DFT results

With DFT-r2SCAN, we obtain for a near-interface B_Si defect on a Si DB site (three N neighbors) in the SiO₂/Si₃N₄ stack (2.0 Å into the a-Si₃N₄ from interface 1) (remark: one site in one model; not checked against measurements) a passivation reaction energy (negative if exothermic) exchanging atoms with α-rhombohedral B and Si (Fermi level at mid-gap of amorphous Si3N4) of -1.08 eV.
Calculations on an inhibitor layer of (dimethylamino)dimethyl(octyl)silane (bound by SiMe2(nOct)(NMe2) + H* → SiC10H23* + C2H7N) on methyl-functionalized amorphous SiO₂ (model of SiOCH) with 2.8 Si-CH₃/nm² and 1.4 OH/nm² (1.45 nm² supercell) with r²SCAN+rVV10 (remark: this method missed its lab check on layers' densities and losses; one more molecule would fit; one patch of a glass that a learned potential made; the slab may have a lower form) yield a differential adsorption reaction energy per molecule, 0 → 0.7 molecules/nm² (negative = exothermic) of -1.31 eV and a differential adsorption reaction energy per molecule, 0.7 → 1.4 molecules/nm² (negative = exothermic) of -0.16 eV.
Calculations on Mn(C₆H₅O₇)(H₂O)₄⁻ (aq) (octahedral, sextet, ligand bound by 2 carboxyl O, protonated at alcohol O; ligand, in any protonation state: citrate) with B3LYP-D4/C-PCM with no outer waters yield a Mn–O(carboxy) bond length, shortest of 2.120 Å, a Mn–O(ligand carboxyl) bond length (max.) of 2.180 Å, a shortest manganese–water bond length of 2.198 Å and a longest Mn–O(H2O) bond of 2.282 Å.
With RPBE//rev-vdW-DF2, we obtain for the dissociation of adsorbed SiHCl into adsorbed SiH and Cl on Mo(321) (remark: not checked against measurements) a ΔEr (each adsorbed species calculated separately) of -1.12 eV.
Calculations on gaseous BF3(py)⁺ (doublet, in loosely held pieces, cation of: trifluoro(pyridine)boron) with ωB97X-D3(BJ) yield a net Hirshfeld charge on the B atom of 0.44 e, a lowest Hirshfeld (stockholder) charge at any one fluorine centre of -0.14 e, a most positive Hirshfeld charge on a single F atom of -0.11 e, a Hirshfeld spin population ρ_spin(B) of 0.00, a min. Hirshfeld spin on one F atom of 0.00 and a maximum Hirshfeld spin population on a single F atom of 0.01.
Calculations on Er-substituted polar orthorhombic HfO₂ with Er on 6.25% of cation sites and 1.56% of the O sites vacant to compensate it (no applied stress, one quasirandom Hf₃₀Er₂O₆₃ supercell, single-domain homogeneous reversal, Pbcm-mediated, O crossing from one side of the cation planes to the other) with DFT-PBEsol (remark: the same calculation in r2SCAN+rVV10 missed its lab check; real films switch at far lower fields) yield an Ec (intrinsic, max. path slope, forward) of 19.2 MV/cm and a homogeneous-switching coercive field from the path's steepest slope, backward of 18.4 MV/cm.
Calculations on gaseous SnMe2Cl2 (name: dichlorodimethyltin) with binary-encounter-Bethe (BEB) theory on Hartree-Fock orbitals with an ωB97M-V threshold (remark: not checked against measurements) yield a maximum of the total ionization cross section σ_ion(E) for electron collisions of 15.4 Å² and a position of the maximum in the electron ionisation cross-section of 70 eV.
With RPBE, we obtain for the exchange of a host Si atom with a neighboring Si vacancy in TiSi (Pnma) (2.39 Å hop along (-0.09, 0.5, 0.29) in fractional coordinates) (remark: not checked against measurements) a migration barrier of 0.67 eV.
Calculations on C substituting for O in wurtzite ZnO (charge +1, spin 3/2, about C3v symmetry, nucleus: Zn with 3 O at 1.93 Å and 1 C at 2.17 Å, 2.17 Å from the atom with the most spin) with DD-PBE0 on HSE06 geometries (remark: this charge is never the stable one; the isotropic part lacks core polarization) yield a ⁶⁷Zn isotropic hyperfine interaction A_iso of -4.08 MHz and a ⁶⁷Zn anisotropic hyperfine constant b (A∥ = a + 2b) of 4.17 MHz.
Calculations on the reaction B-N + NH3 → B-NH2 + H-N of one molecule with one B-N bond in amorphous SiBCN with 8% H (modelled as Si28B24N54C8H10) (at one 1.51 Å bond picked for a low product, with the attacked B bonded to 3 N, and the leaving N to 1 B and 2 Si at angles of 96° and 105° to the bond) with transition-state theory on r²SCAN+rVV10 (remark: not checked against measurements; the glass is a bond-switching model; other bonds change too; this glass's gap and easiest reactions may be those of defects; may be several orders of magnitude too high; the search may have missed a lower form; no tunnelling or back reaction) yield a log10(k/s⁻¹) at 25 °C, with the molecule already next to the bond of -107.1 and a log10(r/s⁻¹) for the per-bond rate r at 25 °C and an equilibrium gas pressure of 1 bar of -107.1.
With rev-vdW-DF2, we obtain for the band of the Sb-H stretch of SbH2 bonded to Ge (2 modes per cell) at the reacting site after the step SbH3(g) → SbH2* + H* (at the two atoms of one dimer (bare Ge and bare Ge)) on Si(001)-(2×1):H surface (termination intact outside the sites involved) (cell area 2.4 nm²) (remark: the product may have lower forms) an average length of the stretching bonds of 1.741 Å.
With DFT-r2SCAN, we obtain for the extrinsic stacking fault (ESF) on (111) in ZnTe (F4̄3m) (remark: not checked against measurements) a fault energy per unit area of 22.1 mJ/m² and an unrelaxed fault energy of 22.8 mJ/m².
Calculations on interstitial Ti in β-Si₃N₄ (P6₃/m) (overall spin moment 3 μB when the defect charge is +1, 2 μB when it is 0) with HISS (remark: one charge is never the lowest (negative U); this method missed its lab check) yield a (+1/0) thermodynamic transition level above the valence band edge of 5.94 eV and a (+1/0) thermodynamic transition level below the conduction band edge of 0.69 eV.
With ωB97M-V//ωB97X-D3(BJ), we obtain for the gas-phase dissociation WOF4⁺ → WOF3 + F⁺ (remark: not checked against measurements) a 0 K dissociation energy of 10.06 eV.
With B3LYP-D4/C-PCM, we obtain for the third transition state in the aqueous cleavage of the Si-P bond of SiH2(OH)-PH2 (a cluster model of phosphorus-doped silicon) by F⁻ (3 further explicit waters, etchant at 1 mol/L, associative path; at this point: H transfer) a Si-P bond distance (bond to the leaving group) of 4.001 Å and a modulus of the imaginary frequency ωi of 1065 cm-1.
Calculations on interstitial S in AlCo (Pm3̄m) (p(H₂S) = p(H₂) = 1 bar, assuming no compound formation) with DFT-r2SCAN (remark: not checked against measurements; run without spin, though r2SCAN would give the crystal moments; the small cell strains the interstitial, raising its energy) yield a log10 of the sulfur solubility (atoms per host atom) at 100 °C of -86.1, a log10 of the sulfur solubility (atoms per host atom) at 400 °C of -48.7 and a log10 of the sulfur solubility (atoms per host atom) at 800 °C of -31.3.
With transition-state theory on rev-vdW-DF2//r²SCAN+rVV10, we obtain for the reaction O-H* + SiMe2(NMe2)2 → O-SiMe2(NMe2)* + HNMe2 (SiMe2(NMe2)2 = bis(dimethylamino)dimethylsilane) on disordered RuO2 layer on Ru(0001), with 3.8 OH per nm² (a model of ruthenium's native oxide) (1.57 nm² cell, gas at 10 Pa) (remark: this method missed its lab check on sticking probabilities; a higher saddle may lie on the way; includes a change of the surface's moments; includes a rearrangement of the surface; its electronic state is in doubt; one patch of a glass that a learned potential made; with estimated vibrations) a log₁₀ of the net reaction rate per surface site (s⁻¹) at 150 °C, side reactions ignored of 4.1, a log₁₀ of the net reaction rate per surface site (s⁻¹) at 250 °C, side reactions ignored of 3.2, a log₁₀ of the net reaction rate per surface site (s⁻¹) at 350 °C, side reactions ignored of 2.4 and a log₁₀ of the net reaction rate per surface site (s⁻¹) at 450 °C, side reactions ignored of 1.9.
With r²SCAN+rVV10//rev-vdW-DF2, we obtain for the reaction AlH(Cp)* → AlH* + (Cp)* on Al/Ir-terminated IrAl(110) (remark: the same calculation in rev-vdW-DF2 missed its lab check; only an estimate, as no saddle converged) an activation barrier relative to the adsorbed reactant of 0.89 eV.
With r²SCAN + a wind-force scattering model, we obtain for the impurity-diffusion jump of one manganese atom into a neighboring aluminum vacancy in Al (Fm3̄m) (2.83 Å hop along (0, 0.5, 0.5) in fractional coordinates) (remark: this method missed its lab check; the functionals differ widely) an electromigration wind-force coefficient K, Z*_wind × ρ, with j parallel to the jump vector (negative = force in the direction of electron flow) of -237 μΩ-cm.
With r²SCAN with semicore states, we obtain for a Ga atom (bonded to 4 O at 1.84 to 1.88 Å) in amorphous indium gallium zinc oxide with an atomic ratio of In:Ga:Zn = 2:3:1 (undefected host, quenched structure no. 2) (remark: such values missed their lab check; a learned potential made the glass) a ⁷¹Ga quadrupolar coupling constant C_Q of 14.1 MHz.
Calculations on an O atom (bonded to 2 In, 1 Ga and 1 Zn; 3.94 Å from the defect) at an O vacancy holding one H (charge +1; as H on metal; the missing O was bonded to 3 In; nearest metals In at 2.1 Å, In at 2.1 Å, In at 2.1 Å, Ga at 3.5 Å and In at 3.8 Å) in amorphous indium gallium zinc oxide with an atomic ratio of In:Ga:Zn = 3:1:1 with HSE06 on r²SCAN geometries (remark: such values missed their lab check; a learned potential made the glass) yield an electric quadrupole coupling constant C_Q of the O-17 nucleus of -2.77 MHz.
Calculations on the removal of one surface atom as CH(g) on initially bare diamond(100), with symmetric dimers (2×1), after adsorbing 4.0 H per nm² (1.01 nm² cell) with rev-vdW-DF2//r²SCAN+rVV10 (remark: not checked against measurements; an upper bound; its electronic state is in doubt; r2SCAN+rVV10's magnetism here may be an artefact) yield an energy required for removal at the least strongly held site found, any ligands being taken from the surface of 10.57 eV.
With r²SCAN ΔSCF on r²SCAN+rVV10 geometries, we obtain for a surface Ru atom (bonded to 9 Ru, and to Cl of the adsorbate; 1.2 Å below the adsorbate-free surface's top heavy atom; one of 3 alike) beside reacted Si(nPr)Cl3 (split into C3H7ClSi (on O and Ru) and 2 × Cl (on Ru)) on Ru(0001), with a quarter layer of O in hcp hollows (2×2) (coverage 0.99 per nm²) (remark: its lab check passed, but had no case like this; other products may be lower) a Ru 3d5/2 binding energy (referenced to the Fermi level, calibrated to one measured line) of 279.69 eV, a Ru 3d5/2 binding energy shift relative to the substrate peak of -0.30 eV, an initial-state part of BE(Ru 3d5/2) − BE(substrate Ru 3d5/2) of -0.24 eV and a final-state component of the Ru 3d5/2 CLS (referenced to the substrate line) of -0.06 eV.
With ωB97M-V/SMD//B3LYP-D4 with 12 explicit outer waters, we obtain for [Ta(H₃SiO₄)(OH)₄(H₂O)](aq) + H₄SiO₄(aq) = [Ta(H₃SiO₄)₂(OH)₃(H₂O)](aq) + H₂O (ligand, in any protonation state: silicate) (remark: not checked against measurements, and ωB97M-V/SMD's mean absolute error on binding constants is 1.8 log units) a base-10 logarithm of the equilibrium constant at 25 °C of -1.0 and a ΔG° of reaction at 25 °C of 5.9 kJ/mol.
With RPBE//rev-vdW-DF2, we obtain for the reaction TaBr2* → TaBr* + Br* on Al-terminated Al3Ta(110) (remark: this method puts whole depositions too far uphill) a ΔEr (each adsorbed species calculated separately) of 0.24 eV.
With r²SCAN with spin–orbit coupling, we obtain for Y2Pt (Pnma) (r2SCAN structure, axes b < a < c) a G/A (ballistic) across (111) of 0.340 ×10¹⁵ S/m².
With r²SCAN+rVV10, we obtain for tricarbonyl(trimethylenemethane)ruthenium adsorbed on AlN(0001), with NH2 on three in four of the top Al atoms and NH3 on the rest (1.00 nm² cell) (remark: the polar slab has an unscreened field) a shortest O–H distance between the molecule and the surface (O in the molecule, H in the surface) of 2.48 Å and a net QTAIM (Bader) charge of the adsorbed species of -0.02 e.
With DFT-PBEsol, we obtain for zinc blende ZnO with Na on 16.7% of the cation sites and Al on 16.7% of the cation sites (stress-free, one quasi-random Zn32Na8Al8O48 cell) (remark: not checked against measurements) a unit-cell parameter a of 4.573 Å.
Calculations on [NbOF₂(OH)₃]²⁻ in aqueous solution (octahedral structure, 2S + 1 = 1) with B3LYP-D4/C-PCM with no outer waters yield a highest harmonic vibrational frequency of 3811 cm-1.
With r²SCAN+rVV10, we obtain for a C atom (bonded to H, 2 C and Ru; one of 8 alike) of intact adsorbed Ru(EtCp)2 on pristine surface of amorphous InGaZnO₄ (0.86 nm⁻² coverage) (remark: one small patch, and a learned potential made the glass; a bond of the surface opens) a bond distance R(C–H) of 1.08 Å, a shortest C-C bond distance of 1.42 Å, a longest C–C bond length of 1.43 Å, a bond distance R(C–Ru) of 2.21 Å and a vertical position with respect to the top non-H surface atom prior to adsorption of 1.8 Å.
Calculations on an O atom (bonded to 3 In and 1 Ga; 3.51 Å from the defect) at an O vacancy holding two H (charge 0; as two H on metals; the missing O was bonded to 3 In and 1 Zn; nearest metals In at 2.1 Å, In at 2.2 Å, Zn at 2.3 Å, In at 3.1 Å and In at 3.2 Å) in amorphous indium gallium zinc oxide with an atomic ratio of In:Ga:Zn = 10:1:1 with DFT-r2SCAN (remark: not checked against measurements; a learned potential made the glass; with the core hole its sign may differ) yield an O 1s binding energy shift in the initial-state approximation, relative to the O mean in the pristine film of 0.00 eV and an O 1s BE shift (initial state only, same atom, defective minus pristine) of -0.68 eV.
With r²SCAN ΔSCF, we obtain for an O atom (of a hydroxyl; neighbours Ga at 1.92 Å (which has 5 O), Ga at 1.99 Å (6 O); H at 0.972 Å; 0.97 Å from the defect) at interstitial H (charge -1; as a hydroxyl; nearest metals Ga at 2.3 Å, Ga at 2.5 Å, Ga at 2.6 Å, Ga at 2.9 Å and Ga at 3.2 Å) in am-Ga₂O₃ (remark: a learned potential made the glass; metals trap two of the electrons, and in HSE06 such forms are almost never as stable as charge +1; includes a lasting rearrangement of the glass; without the cell's charged background, about 0.2 eV higher per unit of positive charge) a core-electron binding energy shift ΔCEBE of O 1s from the O mean in the defect-free film of 0.99 eV.